Simulation summary

compound & space group & case & method & remark & result \\
\hline
gas-phase dissociation Nb(NtBu)F3⁺ → NbF3⁺ + NtBu & - & - & ωB97M-V//ωB97X-D3(BJ) & not checked against measurements & fragmentation energy at 0 K 4.45 eV \\
cobalt disilicide & - & {100}-microfaceted close-packed step (A step) on the (111) surface, fluorite structure, unreconstructed, full Si-Co-Si trilayer termination, stoichiometric single-layer step on vicinal (113), terrace width 5.4 Å, second most stable edge in PBEsol at midpoint chemical potentials, lowest-coordinated edge atom 5-fold Si & r2SCAN+rVV10 on rescaled PBEsol geometries & such dipoles came out smaller than the few measured ones & step dipole per period along the edge (positive values lower the work function) 0.162 D \\
complexation equilibrium [Ba(H$_{2}$O)$_{9}$]²⁺ + C$_{2}$H$_{6}$O$_{7}$P$_{2}$²⁻ ⇌ [Ba(C$_{2}$H$_{6}$O$_{7}$P$_{2}$)(H$_{2}$O)$_{6}$] + 3 H$_{2}$O in water & - & ligand, in any protonation state: 1-hydroxyethane-1,1-diphosphonate & r2SCAN-D4/SMD//B3LYP-D4 with no outer waters & the same calculation in ωB97M-V/SMD missed its lab check; the method's mean absolute error on like measurements is 8.8 log units & log K for binding at 25 °C 8.9 \\
bare Ru(0001) versus methylated amorphous SiO$_{2}$ (a model of SiOCH), with 2.8 Si-CH$_{3}$ and 1.4 OH per nm² & - & initial uptake of bis(cyclopentadienyl)ruthenium after the inhibitor 3-hexyne (100 Pa; a full layer wherever it stays), precursor pressure at the surface 10 Pa & transition-state theory on r2SCAN+rVV10 (no better than guessing on published processes) & this method missed its lab check on sticking probabilities; first steps on ideal surfaces, not a film's selectivity; one patch of a glass that a learned potential made; the slab may have a lower form; this approach missed its lab check on selectivity; uptake on Ru(0001) is rough; uptake on SiOCH may be too low & log10(R_Ru(0001)/R_SiOCH) for uptake at 150 °C -4.7; log10(R_Ru(0001)/R_SiOCH) for uptake at 250 °C -4.7; log10(R_Ru(0001)/R_SiOCH) for uptake at 350 °C -4.7 \\
monoclinic hafnium dioxide & P2$_{1}$/c & selenium substitutional on oxygen, O site surrounded by 3 Hf atoms averaging 2.08 Å away, m$_{tot}$(q = +3) = 1 μB, m$_{tot}$(q = +2) = 0 μB & r2SCAN & it has rearranged away from the named sites; one charge is never the lowest (negative U); such energies were too low in their lab check & photon energy of vertical emission on electron capture at charge +3, if radiative 3.04 eV \\
a-In–Ga–Zn–O with cation ratio In:Ga:Zn = 3:1:1 & - & O atom (neighbours In at 2.10 Å (which has 5 O), In at 2.12 Å (6 O), In at 2.12 Å (5 O); 2.23 Å from the defect) at an O vacancy (charge +2; the missing O was bonded to 3 In; nearest metals In at 2.2 Å, In at 2.2 Å, In at 2.7 Å, In at 3.4 Å and In at 3.6 Å) & HSE06 ΔSCF on r2SCAN geometries & not checked against measurements; a learned potential made the glass; includes a lasting rearrangement of the glass; without the cell's charged background, about 0.2 eV higher per unit of positive charge & core-electron binding energy shift ΔCEBE of O 1s from the O mean in the defect-free film 0.42 eV \\
a-InGaZnO$_{4}$ (low density, 4.75 g/cc) & - & O atom (of a hydroxyl; neighbours Ga at 1.87 Å (which has 4 O), Ga at 1.90 Å (4 O); H at 1.000 Å; 1.0 Å from the defect) at interstitial H (charge +1; as a hydroxyl; nearest metals Ga at 2.5 Å, Ga at 2.5 Å, Zn at 2.6 Å, In at 2.9 Å and In at 3.2 Å) & LAK ΔSCF on r2SCAN geometries & a learned potential made the glass; the structure isn't a minimum in HSE06; without the cell's charged background, about 0.2 eV higher per unit of positive charge & core-electron binding energy shift ΔCEBE of O 1s from the O mean in the defect-free film 2.12 eV \\
GaN (hexagonal, P63mc) with 2.78% Be occupancy on the Ga site (1.2×10²¹ cm⁻³) & - & periodic dopants in charge state q = 0, undoped lattice parameters from r2SCAN, w/o SOC & r2SCAN & the same calculation in HSE06 missed its lab check & calculated band gap change of the undoped host at the same hole concentration in a jellium background 0.029 eV; blue shift of the absorption edge of the undoped host at the same hole concentration in jellium 0.312 eV; Drude effective mass of the pure host with as many valence-band holes on a homogeneous negative background 1.46 m₀; unscreened plasma frequency ħω_p (undoped host, same hole density, compensating jellium) 1.07 eV \\